First-principles data

At the r2SCAN+rVV10 level, ZnBeTe2(01-18) in R3m shows a surface energy σ of 0.48 J/m².

At the r²SCAN level, TaNbN2(11-24) in P-6 shows a surface energy σ of 2.65 J/m².

According to r²SCAN, the (331) surface of Ti2B in Fm-3m has a surface energy σ of 2.29 J/m².

According to r²SCAN, the (100) surface of Rb2HgH4 in P21/m has a surface energy σ of 0.16 J/m².

At the r²SCAN level, the (201) surface of Sc4Hf3ZrFe16 in Cmm2 shows a surface energy σ of 2.51 J/m².

According to r²SCAN, MgNi8In3N2(001) in P2/m (non-spin-polarized) has a surface energy σ of 1.05 J/m².

According to r²SCAN, SrCe2O4(023) in Cmcm has a surface energy σ of 0.91 J/m².

At the r²SCAN level, RuTaO4(100) in Cmmm shows a surface energy σ of 0.77 J/m².

According to r²SCAN, Zr4W3Mo3Re2(11-3) in C2/m has a surface energy σ of 3.05 J/m².

At the r2SCAN+U+rVV10 level, Cu3Ta2O8(010) in P-1 shows a surface energy σ of 1.15 J/m².

According to r²SCAN, the (001) surface of Ru2AlSi2 in P4/mmm has a surface energy σ of 2.19 J/m².

According to r²SCAN, K3ZnH5(301) in I4/mcm (remark: perhaps lowered by a distortion) has a surface energy σ of 0.32 J/m².

At the r²SCAN level, SrYMgTaO6(011) in Pc shows a surface energy σ of 1.50 J/m².

At the r²SCAN level, the (201) surface of Ca2BeZn3P4 in P21/m shows a surface energy σ of 0.75 J/m².

According to r2SCAN+rVV10, CaY3Sb4S12(100) in Pm has a surface energy σ of 0.54 J/m².

According to r²SCAN, the (01-12) surface of Hf2AsN2 in P-3m1 has a surface energy σ of 0.81 J/m².